Formula, Symmetry, Case, Method, Remark, E_surf [J/m2]
AgCa₂(1 1 0) surface, "Pnma, orthorhombic", 7.1 Å thick film, DFT (r2SCAN), -, 0.69
GaV₂Ti₂S₈(1 1 0) surface, "Imm2, orthorhombic", 9.7 Å thick film, DFT (r2SCAN), -, 0.37
TaNi2Al, Fm-3m, "(110) surface, 6.3 Å film", hybrid DFT (HSE06), doubtful: it includes the strain energy of another functional's geometry, 2.28
Ta8Pt, Fmmm, "(001) surface, 6.8 Å film", DFT (r2SCAN), -, 3.02
CsKZnSn, Ama2, "(010) surface, 12.3 Å film", DFT (LDA), doubtful: it includes the strain energy of another functional's geometry, 0.42
Al₃Ga₂As₃Sb₂(1 0 0) surface, "I-4m2, tetragonal", 4.2 Å thick film, DFT (r2SCAN), -, 0.56
CuCo₃Nb₂(1 1 0) surface, "Ama2, orthorhombic", 8.5 Å thick film, HSE12s, doubtful: it includes the strain energy of another functional's geometry, 2.10
Rh₂CaGe₂(1 0 0) surface, "P4/nmm, tetragonal", 4.2 Å thick film, DFT-PBEsol, -, 1.31